DFT results

Q: What does r2SCAN give for TiP-type ZrAs (remark: metallic, and in good metals electrons carry most of the heat)?
A: The Wiedemann–Franz estimate of κe at T = 300 K is 20 W/(m·K), the bulk modulus divided by modulus of rigidity is 1.78, the compressional wave velocity is 5.73 km s⁻¹, the sound velocity vT (shear mode) is 3.25 km s⁻¹, the Debye sound velocity vD is 3.61 km s⁻¹, the Debye temperature (ΘD) is 393 K and the minimum lattice thermal conductivity is 0.91 W/(m·K).

Task: estimate the r2SCAN result for Ti₃InAl₂ in P4/mmm, #123 (remark: metallic, and in good metals electrons carry most of the heat).
Answer: Wiedemann–Franz estimate of κe at T = 300 K 43 W/(m·K), bulk modulus divided by modulus of rigidity 1.59, compressional wave velocity 6.48 km s⁻¹, sound velocity vT (shear mode) 3.79 km s⁻¹, Debye sound velocity vD 4.20 km s⁻¹, Debye temperature (ΘD) 486 K and minimum lattice thermal conductivity 1.2 W/(m·K)

Task: estimate the r2SCAN result for Sr₂Zn₃Al₅ in P4̄m2, #115 (remark: metallic, and in good metals electrons carry most of the heat).
Answer: Wiedemann–Franz estimate of κe at T = 300 K 40 W/(m·K), bulk modulus divided by modulus of rigidity 1.63, compressional wave velocity 5.18 km s⁻¹, sound velocity vT (shear mode) 3.01 km s⁻¹, Debye sound velocity vD 3.34 km s⁻¹, Debye temperature (ΘD) 360 K and minimum lattice thermal conductivity 0.82 W/(m·K)

Q: What does r2SCAN give for Ca3PdAg2 in P4/mmm (remark: metallic, and in good metals electrons carry most of the heat)?
A: The Wiedemann–Franz estimate of κe at T = 300 K is 59 W/(m·K), the bulk modulus divided by modulus of rigidity is 2.17, the compressional wave velocity is 3.80 km s⁻¹, the sound velocity vT (shear mode) is 2.03 km s⁻¹, the Debye sound velocity vD is 2.27 km s⁻¹, the Debye temperature (ΘD) is 235 K and the minimum lattice thermal conductivity is 0.53 W/(m·K).